Simulation summary

With r2SCAN+rVV10, we obtain for the reaction Si3H8(g) → Si3H7* + H* (dissociative adsorption) at neighbouring atoms of two dimers in one row (bare Si and bare Si) on clean Si(001)-(2×1) surface (2.36 nm² cell) (remark: this method missed its lab check on barriers) a ΔE‡ (from the adsorbed state) of 0.28 eV, a TS energy vs. separated reactants of -0.49 eV and an overall barrier height, largest energy difference between any state and a later, higher one of 0.28 eV.
With HSE06-D3(BJ)//r2SCAN+rVV10, we obtain for the etch step (*O)3Sn(OH) + HF(g) + H2O(g) → (*O)3SnF + H2O(g) + H2O(g) (HF replacing OH, with H2O as the proton's relay; Sn in place of the reacting Si atom) on α-cristobalite SiO2(101) with 4.9 single silanols per nm² (1.63 nm² cell) (remark: r2SCAN+rVV10 missed its lab check on barriers; a barrierless path may exist; a higher saddle may lie on the way; a lower adsorbed state, with the proton already passed, may exist; the saddle covers only a later part of the step) a barrier height ΔE‡ above the adsorbed pre-reaction complex of 0.24 eV and an overall activation energy (maximum energy rise from any state to any later state, desorption included) of 1.41 eV.
Calculations on the reaction N-InMe2* + NH3 → N-InMe(NH2)* + CH4 (co-reactant's ligand exchange; following N-H* + InMe3 → N-InMe2* + CH4; the grafted In is bonded to one N and two NH2 of the surface) on β-Si3N4(0001) with 6.0 NH2 and 6.0 NH per nm² (1.50 nm² cell) with RPBE//r2SCAN+rVV10 (remark: r2SCAN+rVV10 missed its lab check on barriers) yield a ΔE‡ (from the adsorbed state) of 1.43 eV, a TS energy vs. separated reactants of 1.35 eV and a barrier for the back reaction of the adsorbed products of 1.83 eV.
With HSE06-D3(BJ)//r2SCAN+rVV10, we obtain for the etch step (*Si)SiF3 + *Ge-F → *Si + *Ge + SiF4(g) (SiF4 leaving, with a neighbour's F; once the site has reacted with 2 F2) on Si0.5Ge0.5(100)-(2×1), with one F on each dimer atom (at a site where one Si atom starts bonded to F at 1.56, F at 1.59, F at 1.60, Si at 2.34 Å, 1.22 nm² cell) (remark: r2SCAN+rVV10 missed its lab check on barriers; one random arrangement of the alloy) an activation energy barrier of 0.76 eV and an Ea,reverse relative to an intermediate of 1.14 eV.